Q: What does r2SCAN meta-GGA give for solute Fe atoms in orthorhombic Mo₂C (dimolybdenum carbide) in Pbcn (element-rich limits at μi = μi(pure element) or where a vacancy formation energy reaches zero, other compounds neglected) (remark: not checked against measurements)?
A: The Q_int (equilibrium, Mo-rich, from the most stable site) is 3.99 eV and the Q_int (equilibrium, C-rich, from the most stable site) is 4.25 eV.

Q: What does optB86b-vdW on r2SCAN geometries give for dissolved Sn in ZrSi2 in Cmcm (rich limits set by the pure elements or spontaneous vacancies, ignoring other compounds) (remark: not checked against measurements)?
A: The Q_int (equilibrium, Zr-rich, from the most stable site) is 6.25 eV and the Q_int (equilibrium, Si-rich, from the most stable site) is 5.24 eV.

Q: What does RPBE on r2SCAN geometries give for solute Na atoms in hexagonal ZrB₂ (zirconium diboride) in P6/mmm (element-rich limits at μi = μi(pure element) or where a vacancy formation energy reaches zero, other compounds neglected) (remark: not checked against measurements; may not be converged with the cell's size; this route is in doubt)?
A: The Q_int (equilibrium, Zr-rich, from the most stable site) is 8.09 eV and the Q_int (equilibrium, B-rich, from the most stable site) is 11.08 eV.

Task: estimate the r2SCAN meta-GGA result for solute Re atoms in hexagonal MoP (molybdenum phosphide) in P6̄m2 (element-rich limits at μi = μi(pure element) or where a vacancy formation energy reaches zero, other compounds neglected) (remark: not checked against measurements).
Answer: Q_int (equilibrium, Mo-rich, from the most stable site) 7.42 eV and Q_int (equilibrium, P-rich, from the most stable site) 8.83 eV